Y2GeSb(001) surface (Cmcm), 6.1 Å film by GGA-PBEsol → specific surface energy 1.21 J/m²
Y4Zn3Al(10-10) surface (R-3m), 5.8 Å film by r2SCAN+D3(BJ) → specific surface energy 1.46 J/m²
W3Cr2(110) surface (P4/mmm), 8.6 Å film by GGA-PBEsol → specific surface energy 3.48 J/m²
MgZn2F6(10-10) surface (P-31m), 4.4 Å film by SevenNet-0 (machine-learned potential) → specific surface energy 0.66 J/m²
LuSeO3F(010) surface (P2_1/m), 6.9 Å film by GGA-PBEsol → specific surface energy 0.41 J/m²
MgAg2GeO4 (I-4), (100) surface, 10.0 Å film by DFT-LDA (remark: doubtful: it includes the strain energy of another functional's geometry) → specific surface energy 1.07 J/m²
InAl2P2As(010) surface (Cm), 4.0 Å film by HSE → specific surface energy 0.65 J/m²
MgYAl (P-62m), (10-10) surface, 6.3 Å film by r2SCAN+SOC → specific surface energy 1.40 J/m²
Sr3PbTe4(110) surface (P4/mmm), 13.1 Å film by DFT-LDA (remark: doubtful: it includes the strain energy of another functional's geometry) → specific surface energy 0.40 J/m²
AgInSn3 (C2/m), (110) surface, 12.7 Å film by HSE (remark: doubtful: it includes the strain energy of another functional's geometry) → specific surface energy 0.43 J/m²
Ni3AgSn2Bi(010) surface (Cm), 10.4 Å film by HISS (remark: doubtful: it includes the strain energy of another functional's geometry) → specific surface energy 0.99 J/m²
ScVO3 (R-3), (10-11) surface, 8.5 Å film by r²SCAN → specific surface energy 1.88 J/m²